Calculated properties

When a Mo-for-Ti substitution (Mo_Ti) in orthorhombic CaTiO3 (12.5% Mo-doped) is calculated with PBEsol (remark: doubtful), the M_tot per cell is 0.444 μB.